compound & symmetry & system & method & remark & highest-frequency Γ mode without LO–TO splitting [cm-1] \\
\hline
tetragonal CaGeN & P4/nmm & +3% strain applied along the [001] axis & MACE-MPA-0 (machine-learned potential) & without LO-TO splitting & 701 \\
tetragonal Ca₃In₂Al & P4/mmm & - & DFT (PBEsol) & without LO-TO splitting & 219 \\
orthorhombic Ir₃Zn & Cmmm & - & HSE06 hybrid DFT & without LO-TO splitting & 218 \\
cubic GdPd₂In & Fm-3m & -1% isotropic strain within the (001) plane & DFT (PBEsol) & without LO-TO splitting & 143 \\
cubic ScLaInSn & F-43m & - & DFT (PBEsol) & without LO-TO splitting & 142 \\
monoclinic chlorine monofluoride & P2₁/c & P = 1.5 GPa & DFT-LDA & without LO-TO splitting & 646 \\
orthorhombic In₃GaP₂As₂ & Amm2 & - & r2SCAN meta-GGA & without LO-TO splitting & 328 \\
orthorhombic Ag₂ZnGeS₂Te₂ & Fmm2 & fixed Ag₂ZnSnS₂Te₂ cell & r2SCAN meta-GGA & without LO-TO splitting & 293 \\
tetragonal manganese aluminum & P4/mmm & P = 10 GPa & HISS & doubtful; without LO-TO splitting & 324 \\
hexagonal Zr₃PdCu₂Al₃ & P-62m & - & HSE06 hybrid DFT & without LO-TO splitting & 339 \\
tetragonal MgZnGeS₄ & I-4 & +2.4% strain along [110], no Poisson relaxation & r2SCAN meta-GGA & without LO-TO splitting & 380 \\
trigonal In₅AlN₄As₂ & P3m1 & - & PET-MAD-S 1.6 (machine-learned potential) & without LO-TO splitting & 709 \\
Pt4Pd3Si & I4/mmm & - & HSE06 hybrid DFT & without LO-TO splitting & 256 \\
hexagonal Hf₅TiS₆ & P-62m & -1% isotropic strain within the (0001) plane & PET-OMAD-S (machine-learned potential) & without LO-TO splitting & 371 \\
orthorhombic PtCu₂ & Cmcm & - & DFT (PBEsol) & without LO-TO splitting & 233 \\
Ca3ZnO & Pm-3m & - & AM05 & without LO-TO splitting & 272 \\